Calculated properties

crystal & case & functional & Bader charge of the reacting Ru atom at the transition state [e] & Bader charge of the reacting Si atom at the transition state [e] & Bader charge of the reacting H atom at the transition state [e] \\
\hline
bare Ru(0001) slab & reaction SiH3(NiPr2) → SiH2(NiPr2)* + H* (SiH3(NiPr2) = (diisopropylamino)silane) at a full inhibitor layer of aniline (bound by aniline → C6H6N* + ½ H2; 1.9 per nm²), 1.57 nm² cell & r2SCAN+rVV10 & -0.12 & 1.84 & -0.23 \\